DFT results

| formula | space group | case | method | remark | result | measured |
|---|---|---|---|---|---|---|
| monoclinic Pt3Zn | P2/m, no. 10 | - | DFT-r2SCAN | - | magnetic moment 0.00 μB per atom | - |
| α-aluminum(III) oxide | R-3c, no. 167 | - | r2SCAN+rVV10 | - | formation energy -3.37 eV per atom | formation enthalpy = -399 kcal/mol, or -3.46 eV/atom (α, 298 K) |
| orthorhombic tricalcium diantimonide | Pnma, no. 62 | - | r2SCAN+rVV10 | - | density 3.77 g/cm³; energy above competing phases 28 meV/atom; cohesive energy 3.64 eV/atom | - |
| monoclinic Tl2Cd2O3 | C2/m, no. 12 | (110) facet | r2SCAN+rVV10 | perhaps lowered by a distortion | surface energy 0.51 J/m² | - |
| vacancy-ordered double perovskite cesium hexaiodotellurate(IV) | - | - | r2SCAN+rVV10 | - | volume 44.3 Å³ per atom | - |
| orthorhombic ScRuH | Pmma, no. 51 | - | DFT-r2SCAN | - | magnetic moment 0.00 μB per atom | - |
| Pt(111) with a lattice strain of −1.5% | - | - | VASP (RPBE) | - | d-band centre -2.04 eV; lowest exchange energy with the second layer 0.00 eV; height of OH above the scaling line 0.29 eV; overpotential of oxygen reduction 0.577 V | - |
| hexagonal LiTm2AsS2 | P6_3/mmc, no. 194 | - | DFT-HSE06 | - | volume 21.2 Å³ per atom | - |
| tetragonal NdNiRuP2 | P4/nmm, no. 129 | (001) facet | PET-MAD (on structures that it relaxed, not DFT) | - | barrier to splitting gaseous CO by a learned potential, which relaxed the structures 0.00 eV; barrier to splitting adsorbed CO by a learned potential, which relaxed the structures 0.85 eV | - |
| hexagonal LaHoAl4 | P6/mmm, no. 191 | - | DFT-r2SCAN | - | density 5.09 g/cm³; energy above competing phases 34 meV/atom; states at Fermi level 0.52 per eV per atom | - |
| Si in LAU-type silica with 0 Ge | - | - | Our DFT code (PBE-D3) | - | binding of H2O 29.3 kJ/mol; binding of CH3CN 58.2 kJ/mol; largest sphere that passes 3.3 Å | - |
| cubic perovskite AgMgF3 | Pm-3m | (210) surface | DFT-r2SCAN | - | surface energy 0.80 J/m² | - |
| tetragonal CsHf3Te2 | P4/mmm, no. 123 | (001) facet | r2SCAN+rVV10 | - | work function 2.12 eV | - |
| −2%-strained GaN heterostructure with two AlN monolayers and then four GaN/AlN monolayer pairs, a top layer of HfN and indium in plane 4 of the channel | - | - | Our DFT code (PBE) | planes in order from the GaN | least buckling of a nitride plane 0.61 Å; depth of the electron gas 8.14 Å; subband splitting 1.05 eV | - |
| CaCo2Al3Si4 | P-3m1 | - | DFT-r2SCAN | - | density 3.54 g/cm³; cohesive energy 4.42 eV/atom; states at Fermi level 0.151 per eV per atom | - |
| orthorhombic BaPd2Si | Cmcm, no. 63 | - | DFT-r2SCAN | - | formation energy -0.73 eV per atom | - |
| tetragonal CsCaRh4Ge4 | P4/mmm, no. 123 | (001) facet, same orientation, cut at a different position | DFT-r2SCAN | - | surface energy 0.51 J/m² | - |
| triclinic Na10Li18Si7O28 | P1, no. 1 | - | DFT-r2SCAN | - | theoretical band gap 3.89 eV | - |
| AlN grown at 1400 °C (anion share 1) with Mg at a doping level of 10^17.6 cm⁻³ | - | - | Our DFT code (r2SCAN) | an upper limit | log10 of the compensating charge per cm³ 12 | - |
| Cu2HgI4 | P-42m | (110) surface | r2SCAN+rVV10 | - | semilocal electron affinity 4.64 eV; semilocal ionisation energy 5.38 eV | - |
| monoclinic ZnRhF5 | C2/c, no. 15 | - | DFT-r2SCAN | - | density 5.10 g/cm³; energy above competing phases 79 meV/atom; cohesive energy 3.68 eV/atom | - |
| F–Si–Si(O)(O)–H dimers at −0.5% strain | - | - | DFT-PBE | - | strain and crowding energy 1.07 eV per dimer; ionisation energy 5.23 eV | - |
| LaPtGe | Pmmn | - | DFT-r2SCAN | - | formation energy -1.18 eV per atom | - |
| Ge: germanium with 2 O and 1 Si added, structure 145326 | - | - | Our DFT code (PBEsol) | - | energy from the start -1.77 eV | - |